Simulation summary

chalcopyrite ZnGeAs₂ in I-42d, no. 122, point defect Se_{Ge}, substitution level 1/8 by DD-RSH-CAM → calculated largest eigenvalue gap in the neighborhood of the Fermi level 0.389 eV, calculated ε(lowest unoccupied) − ε(highest occupied) 0.389 eV; vs observed: undoped ZnGeAs2 (chalcopyrite, I-42d): band gap 1.15 eV (300 K)
HfPd₂Au in P4/mmm, no. 123 by HSE06 → calculated bandgap 0.00 eV
Zr4BN2 in Cmcm by r2SCAN → density of states N(E) averaged over approximately EF ± 0.4 eV 0.394 states/eV per atom
Ba₂AuS₃ in C2/m, no. 12, point defect Bi_{Au}, substitution level 1/5 by SCAN+rVV10 (remark: doubtful: it includes the strain energy of another functional's geometry) → substitution energy E_sub 0.58 eV
ordered CrAl₀.₅In₀.₅Se₃ in Cm, no. 8 by HSE06 → calculated bandgap 1.00 eV
Ta₅RhPt₄ (101) surface in P4/mmm, no. 123, 8.3 Å thick by HSE06 → calculated bandgap 0.00 eV
MgGe₂I₆ in C2/m, no. 12 by rVV10 → ΔHf -0.95 eV atom⁻¹
ordered In₀.₂₅Ga₀.₇₅P₀.₇₅As₀.₂₅ in Amm2, no. 38, point defect B_{Ga} (next to 1 As and 3 P), substitution level 1/12 by r2SCAN+rVV10 → substitution energy E_sub 1.50 eV